{"compound": "cubic MgZn7Se8", "space_group": "F-43m", "system": "N at an interstitial site (N(i)), an ordered alloy", "method": "DD-RSH-CAM", "d_min(N–Se), q = +1 [Å]": 1.72, "d_min(N–Se), q = 0 [Å]": 1.83, "d_min(N–Zn), q = -1 [Å]": 1.93}